Computed values

Ti2PtPdSi2 in Pmn21 by MACE-MPA-0 (machine-learned potential) => formation energy -0.94 eV/atom
trigonal SnGe₂SSe₂ in P3m1, neutral Se-on-S antisite (Se_S), 24-site supercell by DFT (PBEsol) => mean outward shift of the defect site's first shell of neighbours 0.049 Å, largest shift of a host atom 0.072 Å
TaGeSi in P3212, (0001) surface, 11.1 Å film by DFT (PBE) => density of states within about 0.2 eV of the Fermi level 0.676 states/eV per atom
palladosilicide (Pd₂Si), (10-10) slab, 16.8 Å thick layer by DFT (r2SCAN) => density of states within about 0.2 eV of the Fermi level 0.211 states/eV per atom
GaTlSSe, 2D slab by DFT (PBE) => lattice constant a 3.892 Å, height between the outermost atoms 5.100 Å
trigonal AlNbTiC in P-3m1, (10-10) slab, 5.3 Å thick layer by DFT (PBE) => computed band gap 0.00 eV
fcc Ni, (110) slab, 14.7 Å thick layer by DFT (PBEsol) => surface energy 2.69 J/m2 [observed: Ni (Fm-3m): mean surface energy = 2.28 J/m² (crystal-vapor)]
hexagonal MoNbS₄ in P-6m2, neutral S-on-Nb antisite (S_Nb), 24-atom host supercell, chemical potentials taken from the elemental phases by PBE+D3(BJ) => formation energy 4.67 eV
In5GaAl2N8 in Pm by DFT (PBE) => energy of mixing from Ga3AlN4 and In3AlN4 in the Pmc21 structure 11.29 meV/atom
orthorhombic ZnCd₂S₂Se in Imm2 by DFT (PBE) => lattice constant a 4.112 Å, lattice constant b 4.146 Å, lattice constant c 17.73 Å
tetragonal Hf₂CuSb₃ in P-4m2 by DFT (PBE) => density of states within about 0.4 eV of the Fermi level 0.532 states/eV per atom
B20 MnSi in P2₁3, (001) slab, 4.5 Å thick layer by DFT (PBE) => surface energy 2.00 J/m2
tetragonal ZrSiO₄ in I4₁/amd, (110) slab, 9.4 Å thick layer by PBE0@PBE => ionization potential 9.48 eV
monoclinic ordered W₀.₅Mo₀.₅S₂ in Pm, 2D slab, N = 2 layers by PBE+D3(BJ) => mean distance to the nearest neighbour 2.403 Å, height between the outermost atoms 9.190 Å, mean spacing of the layers 6.047 Å
monoclinic TiSc₂SiO₇ in Cm, (010) slab, 4.3 Å thick layer by DFT (r2SCAN) => ionization potential 5.52 eV
hexagonal TaBaS₃ in P6₃/mmc, (10-10) slab, 17.6 Å thick layer by DFT (r2SCAN) (remark: doubtful: it includes the strain energy of another functional's geometry) => surface energy 0.29 J/m2
zincblende HfC, (110) slab, 7.1 Å thick layer by DFT (PBE) => electron affinity 2.95 eV
orthorhombic In₃AsSb₂ in Imm2, (100) slab, 6.9 Å thick layer by DFT (PBE) => computed smallest direct gap 0.788 eV
tetragonal ordered K₀.₇₅Na₀.₂₅In₀.₅Al₀.₅ in P-4m2 by PET-MAD-S 1.6 (machine-learned potential) => formation energy 0.02 eV/atom
rhombohedral BiSbSe₂Te in R3m, 2D slab, N = 3 layers by PBE+D3(BJ) (remark: doubtful) => electron affinity 5.39 eV
YNbO4 in P21, (100) surface, 10.2 Å film by DFT (r2SCAN) => surface energy 1.10 J/m2
tetragonal SiO₂ in I4/mcm, Ge substitutional on Si (Ge_Si), substitution level 1/8 by mBJ => computed widest gap near the Fermi level 6.820 eV, computed gap between filled and empty levels 6.820 eV [observed: undoped SiO2 (phase not stated): band gap = 9.0 eV (300 K)]
tetragonal TaTiO₄ in I-4m2 by MACE-MPA-0 (machine-learned potential) => volume 12.5 Å³/atom
alpha-Tl, (11-20) slab, 10.3 Å thick layer by PET-MAD-S 1.6 (machine-learned potential) => surface energy 0.37 J/m2 [observed: Tl (phase not stated): mean surface energy = 0.562 J/m² (525 to 559 K)]
rhombohedral SnPb₄Se₅ in R-3m, Sb substitutional on Pb (Sb_Pb) (site 1 of 2), 8.33% Sb doping by DFT (PBEsol) => lattice constant a 4.269 Å, lattice constant c 53.05 Å, mean distance from the doped site to its 6 nearest neighbours 2.920 Å, change in volume per atom -0.582 %
hexagonal ordered Ta₀.₅Nb₀.₅P in P-6m2, (11-20) slab, 10.0 Å thick layer by DFT (PBE) => density of states within about 0.2 eV of the Fermi level 0.527 states/eV per atom
SrCuP in P63/mmc, Ni substituting for Cu, 12.5% Ni by LAK => density of states within about 0.4 eV of the Fermi level 0.151 states/eV per atom
trigonal MoSSe in P-3m1, 2D slab, 1 monolayer by optB88-vdW (remark: doubtful) => electron affinity 4.58 eV
rhombohedral B₂AsSb in R3m, neutral Sb-site vacancy (V_Sb), 28-site supercell by DFT (LDA) => net spin moment of the cell 1 μB, largest spin moment on one atom 0.709 μB
trigonal PtZrS₄ in P3m1, Cl substitutional on S (Cl_S) (site 2 of 4), 6.25% Cl doping by PBE0 => computed widest gap near the Fermi level 0.831 eV, computed gap between filled and empty levels 0.000 eV
hexagonal CuAl in P-6m2, (11-20) slab, 7.0 Å thick layer by DFT (PBE) => computed band gap 0.00 eV [observed: bulk CuAl (C2/m): band gap = 0 eV (metallic, no gap)]
ordered TiSi₀.₅Ge₀.₅, thin film exposing the (100) face, thickness: approx. 7 Å, indexing: ordered cell, substitution: V for outermost Ti by DFT (PBEsol) => magnetic moment 0.27 μB/atom